DFT results

Crystal & Space group & System & Method & Remark & Result \\
\hline
gas-phase oxidative addition Rh(C2H4)2(acac) + NH3 → RhH(C2H4)2(acac)(NH2) & - & acac: acetylacetonate & ωB97M-V//ωB97X-D3(BJ) & this method missed its lab check on activation energies & activation enthalpy at 298 K (from separated reactants, singlet path) 159.5 kJ/mol \\
methylated amorphous SiO2 (a model of SiOCH), with 2.8 Si-CH3 and 1.4 OH per nm² & - & reaction O-H* + HfCp2Me2 → O-Hf(C5H5)2Me* + CH4 (HfCp2Me2 = bis(cyclopentadienyl)dimethylhafnium), 1.45 nm² cell, gas at 10 Pa & transition-state theory on optB88-vdW//r²SCAN+rVV10 & r2SCAN+rVV10 missed its lab check on sticking probabilities; one patch of a glass that a learned potential made; the slab may have a lower form & log10 of the net rate per site in s⁻¹, ignoring competing reactions (150 °C) 2.8; log10 of the net rate per site in s⁻¹, ignoring competing reactions (250 °C) 1.7; log10 of the net rate per site in s⁻¹, ignoring competing reactions (350 °C) 1.0; log10 of the net rate per site in s⁻¹, ignoring competing reactions (450 °C) 0.4 \\
gaseous FeI(CO)4⁺ & - & singlet, cation of: tetracarbonyliodoiron & r²SCAN-D4//ωB97X-D3(BJ) & - & electronic energy of the triplet relative to the singlet 0.76 eV; electronic energy of the quintet relative to the singlet 1.36 eV \\
Si-I & - & Sb_Si-Si_i, charge 0, spin 1/2, about Cs symmetry, nucleus: Si with 4 Si at 2.32 to 2.37 Å, 5.08 Å from the atom with the most spin, mean of 2 alike & r²SCAN on HSE06 geometries & - & net spin on the atom (in its Voronoi cell) 0.031 electrons \\
cubic diamond (C) & - & Ca_C, N_defect = 1e20 cm^-3, charge state -2, free-carrier scattering omitted & r²SCAN + T-matrix and Boltzmann transport & this method missed its lab check on dopants that give free carriers & mean phonon-defect scattering rate from the mass change alone (4 THz) 0.27 ns⁻¹; mean phonon-defect scattering rate from the mass change alone (6 THz) 1.7 ns⁻¹; mean phonon-defect scattering rate from the mass change alone (8 THz) 8.1 ns⁻¹; mean phonon-defect scattering rate from the mass change alone (12 THz) 160 ns⁻¹; mean phonon-defect scattering rate from the mass change alone (16 THz) 130 ns⁻¹; mean phonon-defect scattering rate from the mass change alone (24 THz) 70 ns⁻¹ \\
a-HfO2 with an OH site density of 6.7 sites/nm² & - & reaction O-H* + HfCl4 → O-HfCl3* + HCl at a full inhibitor layer of trimethoxy(propyl)silane (bound by Si(nPr)(OMe)3 + H* → SiC5H13O2* + CH4O; 2.5 per nm²), less one molecule per cell,, lateral cell area: 1.19 nm² & r²SCAN+rVV10 & one patch of a glass that a learned potential made & reacting H-Cl distance at the transition state 1.60 Å; reacting Hf-O distance at the transition state 2.07 Å; reacting O-H distance at the transition state 1.14 Å; reacting Hf-Cl distance at the transition state 3.28 Å \\
amorphous InGaZnO_x (In/Ga/Zn molar ratio 1/1/2) & - & Ga atom (bonded to 5 O; 3.69 Å from the defect) at interstitial H (charge -1; as a hydroxyl; nearest metals Zn at 2.4 Å, Zn at 2.5 Å, Zn at 2.6 Å, In at 2.8 Å and Zn at 3.1 Å) & LAK on r²SCAN geometries & such values missed their lab check; a learned potential made the glass; it may ionize in a larger cell; metals trap two of the electrons, and in HSE06 such forms are almost never as stable as charge +1 & quadrupole coupling C_Q of ⁷¹Ga -11.3 MHz \\
amorphous InGaZnO_x (In/Ga/Zn molar ratio 1/2/1) & - & O atom (bonded to 2 In and 1 Ga; 3.80 Å from the defect) at an O vacancy holding one H (charge +1; as H on metal; the missing O was bonded to 1 In and 2 Ga; nearest metals Ga at 1.8 Å, In at 1.9 Å, Ga at 2.2 Å, Ga at 3.6 Å and Ga at 3.7 Å) & LAK on r²SCAN geometries & such values missed their lab check; a learned potential made the glass; includes a lasting rearrangement of the glass & quadrupole coupling C_Q of ¹⁷O 4.60 MHz \\
neutral He atom interacting with a neutral Mo atom in vacuum & - & zero of energy at infinitely separated atoms, lowest electronic state obtained & scalar-relativistic CCSD(T) & not checked against measurements & interaction energy (0.07 Å apart) 9956.3 eV; interaction energy (0.1 Å apart) 5812.9 eV; interaction energy (0.125 Å apart) 4023.2 eV; interaction energy (0.15 Å apart) 2914.8 eV; interaction energy (0.2 Å apart) 1698.8 eV; interaction energy (0.25 Å apart) 1101.9 eV \\
gaseous CrOBr3 & - & name: tribromooxochromium & ωB97M-V//ωB97X-D3(BJ) & not checked against measurements; unsure, as CCSD(T) disagrees & vertical electron affinity 4.22 eV; adiabatic electron affinity 4.66 eV \\
bilayer of MoSSe (S-Mo-Se from the bottom) midway between AbA BaB and AbA CbC stacking & - & stacking sequence read from the bottom up, capital letters denote anions & optB86b-vdW & not checked against measurements; sensitive to the choice of valence shells & energy relative to AbA BaB stacking 22.10 meV per unit cell; interlayer spacing between the facing atomic planes 3.245 Å \\
amorphous In-Ga-O with In:Ga = 1:1 & - & Ga atom (bonded to 4 O; 3.32 Å from the defect) at interstitial H (charge -1; as H on metal; nearest metals Ga at 1.7 Å, In at 2.0 Å, Ga at 3.3 Å, In at 3.3 Å and In at 3.4 Å) & r2SCAN & not checked against measurements; a learned potential made the glass; usually not the lowest form at this charge; without the cell's charged background, about 0.2 eV higher per unit of positive charge; with the core hole its sign may differ & initial-state Ga 1s binding-energy shift (relative to its element's mean in the defect-free film) -0.31 eV; initial-state Ga 1s binding-energy shift (relative to the same atom without the defect) -0.13 eV \\
H at the (10-12)[1-210] symmetric tilt boundary in hexagonal close-packed Ru & - & interstitial site, solute coverage 2.92 atoms/nm² & LAK + Landauer transport & the same calculation in r2SCAN missed its lab check on pure metals' clean boundaries & specific resistance added to the clean boundary's 0 fΩ m²; specific resistance 0.549 fΩ m²; mean electron reflection probability 48.9 %; Landauer conductance per area 0.8906 ×10¹⁵ S/m² \\
one Re atom on free-standing graphene with a six-atom hole (one ring) whose 6 rim atoms each carry one H & - & at the transition state for passing through & r²SCAN+rVV10 & - & distance from the sheet's mid-plane 0.75 Å; Bader charge of Re 0.62 e; Hirshfeld moment of Re 2.37 μB; net spin moment 3 μB; shortest Re-H distance 1.73 Å; shortest Re-C distance 2.01 Å \\
HCl adsorbed on chlorinated α-Al2O3(0001), with 5.1 terminal Cl and 5.1 bridging OH per nm² & - & molecularly adsorbed at 0.73 per nm² & r²SCAN+rVV10 & not checked against measurements & adsorption energy (negative if bound) -0.19 eV \\
non-crystalline Si2N2O with functional groups at areal densities of 1.7 nm⁻² (NH2), 3.4 nm⁻² (OH) and 3.4 nm⁻² (NH) & - & etch step (*NH)(*O)SiF2 + HCl(g) → (*O)SiClF2···*NH2 (HCl adding across the Si-N back bond; once the site has reacted with 1 HF), site: Si, initial bonds (Å): F 1.58, F 1.60, O 1.62, N 1.68, cell area (nm²): 1.18 & rev-vdW-DF2//r²SCAN+rVV10 & r2SCAN+rVV10 missed its lab check on barriers; a higher saddle may lie on the way; a lower path may exist; its edge-sharing tetrahedra may be unusually reactive; one patch of a glass that a learned potential made; one site of one small amorphous model; other bonds change too; the saddle covers only a later part of the step; the surface is metastable, as it has a lower form & activation barrier (from the start of the path) 0.67 eV; transition-state energy (relative to the separated reactants) -0.15 eV \\
one Au atom on unsupported monolayer h-BN with a four-atom pore (one B and its three neighbours missing) & - & - & HSE06+rVV10 on r²SCAN+rVV10 geometries & not checked against measurements; leaving the opening costs more & barrier to pass through the sheet from where it lands 0.07 eV \\
gaseous Ir(NMe2) & - & name: (dimethylamido)iridium & ωB97M-V//ωB97X-D3(BJ) & - & Ir 5d share of the extra electron's orbital in the relaxed anion 71 %; Ir 6s share of the extra electron's orbital in the relaxed anion 11 %; N 2p share of the extra electron's orbital in the relaxed anion 9 %; share of the extra electron's orbital in the relaxed anion that lies outside the free atoms' occupied shells 4 %; root-mean-square radius of the extra electron's orbital in the relaxed anion 1.6 Å \\
amorphous InGaZnO_x (In/Ga/Zn molar ratio 3/1/2) & - & Ga atom (neighbours O at 1.81, 1.84, 1.86 and 1.87 Å; nearest metal Zn at 3.00 Å; 3.27 Å from the defect) at interstitial H (charge +1; as a hydroxyl; nearest metals In at 2.5 Å, Zn at 2.5 Å, Zn at 2.5 Å, Ga at 2.7 Å and Ga at 3.0 Å) & HSE06 on r²SCAN geometries & such values missed their lab check; a learned potential made the glass & quadrupole coupling C_Q of ⁷¹Ga -15.4 MHz; field-gradient asymmetry η 0.85 \\
borophosphosilicate glass with three B and two P to 14 Si (modelled as Si28B6P4O75) & - & reaction P=O + HF → P(F)-OH of one molecule with one P=O bond, at one 1.45 Å bond picked as typical, with the attacked P bonded to O at 1.45, O at 1.57, O at 1.57 and O at 1.58 Å, and the double bond's O to P at 1.45 Å, the 1st of 2 such, in the product & r²SCAN+rVV10 & the glass is a bond-switching model & distance from the attacked P to the double bond's O 1.59 Å; distance from the attacked P to the molecule's F 1.69 Å; distance from the molecule's F to the transferred H 2.02 Å; distance from the double bond's O to the transferred H 0.97 Å \\
polar orthorhombic (Pca21) ZrO2 with Sn on 3.12% of the cation sites and uncompensated vacancies on 3.12% of the O sites & - & stress-free, one quasi-random Zr31SnO62 cell, single domain, axis 1 the long one and 3 along the polarization as counted from fluorite & HSE06 & not checked against measurements & piezoelectric constant e33 -1.55 C/m²; piezoelectric constant e31 -2.17 C/m²; piezoelectric constant e32 -2.08 C/m²; piezoelectric constant e15 -0.44 C/m²; piezoelectric constant e24 0.64 C/m² \\
epitaxial Ti strained to the in-plane lattice of Rh(110) & - & 3 ML thick & r²SCAN+rVV10 & the slab's magnetism may be an artefact & work function 3.40 eV; shortest distance from the first layer to substrate Rh 2.61 Å; Bader charge per atom of the first layer 1.05 e; magnitude of the top layer's Hirshfeld spin moment per atom 0.55 μB; top layer's d-band centre relative to the Fermi level 1.24 eV \\
lanthanum-doped wurtzite GaN (33.3% of cation sites) & - & fully relaxed Ga32La16N48 supercell, one special quasi-random structure & r²SCAN+rVV10 & this method missed its lab check & optical permittivity perpendicular to c 6.88; optical permittivity along c 6.86 \\
β-Si3N4(0001) with 6.0 NH2 and 6.0 NH per nm² & - & Zn atom (bonded to 2 C, and to N of the surface) of intact adsorbed ZnEt2, coverage 0.67 per nm² & HSE06 ΔSCF on r²SCAN+rVV10 geometries & its lab check passed, but had no case like this; its calibration, in a metal, may not carry over & core-level Zn 2p3/2 binding energy (from the vacuum level of the adsorbate-free surface, calibrated to one measured line) 1025.38 eV \\
Ge (Fd-3m) with C on 0.781% of the Ge sites (3.4×10²⁰ cm⁻³) & - & periodic array of neutral dopants, at the undoped r2SCAN lattice & r2SCAN & - & mean linear lattice strain if the cell were freed -0.288 %; linear lattice strain per dopant density -8.42 Å³ \\
clean NiAl(110) slab & - & C atom (bonded to H and C, and to Al and 2 Ni of the surface; one of 2 alike) of intact adsorbed C2H2, θ = 1.08 nm⁻² & r²SCAN ΔSCF on r²SCAN+rVV10 geometries & its lab check passed, but had no case like this & core-level C 1s binding energy (from the Fermi level, calibrated to one measured line) 283.49 eV \\
cubic OsSi & No. 221 & V_Os-V_Si divacancy & PBEsol + transition-state theory with r²SCAN vibrations & the same calculation in r2SCAN missed its lab check on diffusion in compounds; a lower path may exist & log10 of the defect's own diffusion coefficient in cm²/s at 300 °C -25.3 \\
amorphous InGaZnO_x (In/Ga/Zn molar ratio 5/1/6) & - & O atom (neighbours Ga at 1.89 Å (which has 4 O), Zn at 2.04 Å (4 O), In at 2.13 Å (6 O), In at 2.44 Å (6 O)), non-defective cell, melt-quench realization 1, spectrum broadened by 1 eV, photon energies calibrated using the experimental ZnO peak & LAK with a full core hole on r²SCAN geometries & not checked against measurements; a learned potential made the glass & peak cross-section of the O K-edge absorption (1st of 3 peaks) 1.01 Mb; peak cross-section of the O K-edge absorption (2nd of 3 peaks) 0.90 Mb; peak cross-section of the O K-edge absorption (3rd of 3 peaks) 0.37 Mb \\
gas-phase reaction ScCp2Cl → ScCp2 + Cl & - & - & a collision-limit estimate on CCSD(T)//PBE0-D3(BJ) with Lindemann falloff & not checked against measurements & log10 of an upper bound on the rate constant in s⁻¹ (300 °C, in 100 Pa of N2) -27.5 \\
the first transition state in the aqueous oxidation of the Si-Ge bond of Si(SiH3)2(OH)-GeH3 (a cluster model of SiGe) by peracetic acid & - & 3 further explicit waters, etchant at 1 mol/L, multistep oxidation; at this point: Si-O forms and 2 H transfers & ωB97M-V/SMD//B3LYP-D4 & - & Si-Ge Wiberg bond order (bond to the leaving group) 0.83; intrinsic atomic orbital charge on the central Si 0.65 e; intrinsic atomic orbital charge on the leaving Ge 0.07 e; Si-O Wiberg bond order (forming bond) 0.24 \\
aqueous [Ni(C2H3O2)(H2O)5]⁺ & - & octahedral, triplet, ligand bound by 1 carboxyl O; ligand, in any protonation state: acetate & B3LYP-D4/C-PCM with 12 explicit outer waters & - & mean bond length from Ni to the ligand's carboxyl O 2.090 Å; mean bond length from Ni to water 2.098 Å; number of hydrogen bonds donated to the outer waters 9; number of hydrogen bonds accepted from the outer waters 6 \\
electron-attachment-induced cleavage of vapor-phase AlBr2 into neutral AlBr and the atomic bromine anion & - & - & r²SCAN-D4//ωB97X-D3(BJ) & not checked against measurements & thermochemical threshold energy at 0 K -0.61 eV \\